compound, symmetry, case, method, remark, isotropic ¹³C hyperfine coupling constant [MHz], ¹³C anisotropic hyperfine parameter b (A∥ = a + 2b) [MHz], net spin within the atom's Voronoi cell [electrons], Ns↑ − Ns↓ in the atom's PAW sphere [electrons], PAW-sphere p spin population of the atom [electrons]
4H-SiC, P6_3mc, "magnesium dopant on a silicon site complexed with a titanium dopant on a silicon site (Mg_Si–Ti_Si), 4H polytype, charge 0, spin 1, on the quasi-cubic site of Si and the quasi-cubic site of Si, about C1 symmetry, nucleus: C with 3 Si at 1.84 to 1.87 Å and 1 Mg at 2.14 Å, 3.5 Å from the atom with the most spin", HSE, the ground state is unsure, 19.2, 22.1, 0.468, 0.014, 0.252